Simulation summary

* monoclinic Ni3Ti2 [C2/m, #12]: HSE06 (remark: doubtful: it includes the strain energy of another functional's geometry) formation energy -0.31 eV atom⁻¹
* cubic AuHfIn [F-43m, #216], biaxial ε∥ = +1%, (001) plane: PBEsol on HSE06 bands + spin-orbit coupling directionally averaged electron mobility at room temperature 396.1 cm2/V·s, μn (∥ strain plane, avg., 300 K) 449.7 cm2/V·s, electron mobility perpendicular to the strained plane at room temperature 289.1 cm2/V·s, p-type carrier mobility at room temperature (orientational average) 92.85 cm2/V·s, μp (∥ strained plane, avg., 300 K) 88.89 cm2/V·s, out-of-plane hole mobility at room temperature (normal to the strain plane) 100.8 cm2/V·s
* rhombohedral C5Sn3Ti2 [R3m, #160]: MS2 (remark: doubtful: it includes the strain energy of another functional's geometry) formation energy 0.38 eV atom⁻¹
* orthorhombic AlPtZn2 [Pmmn, #59]: PBEsol incompressibility 145 GPa
* tetragonal AuV4 [I4/m, #87]: r2SCAN ρ_calc 9.543 g/cm³, average distance from each atom to its closest neighbor 2.579 angstrom, cell length a 6.655 angstrom, unit cell dimension c 3.149 angstrom, average distance from the V site to its 14 nearest neighbors 2.798 angstrom
* trigonal S2Se4Sn3 [P-3m1, #164], +4.5% (0001) biaxial strain, out-of-plane dimension fixed: HSE06+D3 calculated band-gap energy 1.50 eV
* tetragonal C4HfSi3 [P-4m2, #115]: SevenNet-0 (machine-learned potential) (remark: doubtful: the cell is unstable against strain in DFT) Voigt–Reuss–Hill shear modulus 72.81 GPa, E_Hill 195.1 GPa, elastic modulus C11 360.0 GPa, elastic modulus C12 72.38 GPa, elastic modulus C13 167.6 GPa, elastic modulus C33 293.8 GPa
* monoclinic Mg3STe2 [Cc, #9], biaxial ε∥ = +1.5%, (001) plane: r2SCAN lowest zone-center optical phonon frequency (negative if imaginary) 49.27 cm^-1, mean high-frequency relative permittivity 4.695, orientationally averaged refractive index in the long-wavelength limit 2.167